We ran HSE06 on RbCaSbBr<sub>6</sub> [P-31c] and found that its theoretical band gap is 4.05 eV. We ran OFR2 on CsKRhF6 [P3m1] (+4.5% shear strain between [0001] and [1-100]) (remark: doubtful: the gap is so narrow that the bands may be crossed or inverted) and found that its theoretical band gap is 0.06 eV.